DFT results

CuGa5 (P21/m) by r²SCAN => width of hyperbolic range 0.00 eV, mean interband ε2 from 800 to 2500 nm 71
Y3ZnTe (C2/m) by r2SCAN+rVV10 => elastic constant (C44) 30.7 GPa, elastic constant (C55) 24.5 GPa, elastic constant (C66) 60.9 GPa, elastic constant (C15) -1.2 GPa, elastic constant (C25) 3.6 GPa, elastic constant (C35) -0.8 GPa
YZr<sub>2</sub>NiCu<sub>2</sub>Al<sub>3</sub> (Amm2, no. 38) by r²SCAN => field gradient Vzz (Y) -4.03 ×10²¹ V/m², field gradient's asymmetry (Y) 0.86, field gradient Vzz (Zr) -5.05 ×10²¹ V/m², field gradient's asymmetry (Zr) 0.57, quadrupole coupling size (Zr) 21.5 MHz, highest NQR line (Zr) 6.11 MHz
Na<sub>2</sub>MnSnSe<sub>4</sub> (I-4, no. 82) by r2SCAN+rVV10 => formation energy -0.9 eV per atom
NaLuP<sub>2</sub>Se<sub>6</sub> (P-31c, no. 163) by r2SCAN+rVV10 => formation energy -0.9 eV per atom
Cs3Sr2PaSe6 (C2/m) by r2SCAN+rVV10 => energy above hull 0.0 meV/atom, cohesive energy 4.33 eV/atom, density 5.06 g/cm³, formation energy with spin-orbit coupling -1.900 eV/atom
Y6Ru2In (Immm) by r²SCAN => electrons per atom (filled shells, In 5p) 2.6, band centre from the Fermi level (filled shells, In 5p) -1.70 eV
LiC<sub>5</sub>H<sub>3</sub>O<sub>4</sub>N<sub>2</sub>·H<sub>2</sub>O (P1, no. 1) by r2SCAN with spin–orbit coupling => r2SCAN gap with the coupling 3.25 eV
Cs2NaBAs2 (C2/m) by r2SCAN+rVV10 shifted to the HSE06 gap => theoretical onset above band gap 0.26 eV, onset of direct absorption at 10 per μm 2.59 eV, direct absorption at 589 nm 0.00 per μm, efficiency of an ideal solar cell 0.5 μm thick by direct absorption 11.6 %
Y<sub>2</sub>Rh<sub>4</sub>Ga<sub>5</sub> (Fmmm, no. 69) by r²SCAN => interband ε2 (3 eV) 11, interband ε2 (5 eV) 7.0
ZnH<sub>2</sub>C<sub>4</sub>O<sub>4</sub> (C2/c, no. 15) by r²SCAN => electrons per atom (filled shells, Zn 3d) 9.9, band centre from the valence band top (filled shells, Zn 3d) -3.79 eV, electrons per atom (filled shells, H 1s) 0.7, band centre from the valence band top (filled shells, H 1s) -4.97 eV, electrons per atom (filled shells, C 2p) 2.4, band centre from the valence band top (filled shells, C 2p) -4.51 eV
Bi3AlO6 (Cmc21) by r²SCAN => distance to the next valence band 0.00 eV
V<sub>2</sub>CSe (P6<sub>3</sub>/mmc, no. 194) by r²SCAN => states at the Fermi level 0.65 per eV per atom
InCr<sub>2</sub>VO<sub>6</sub> (R3, no. 146) by r2SCAN+U => mean Bader basin volume (In) 11.5 Å³, mean Bader basin volume (Cr) 7.8 Å³, mean Bader basin volume (V) 8.1 Å³, mean Bader basin volume (O) 11.7 Å³
Nb<sub>3</sub>Mo<sub>2</sub>Mn (Cmmm, no. 65) by r²SCAN => volume 16 Å³ per atom
FrZnH<sub>3</sub> (P2<sub>1</sub>/c, no. 14) by r²SCAN => mean electron effective mass 0.66 electron masses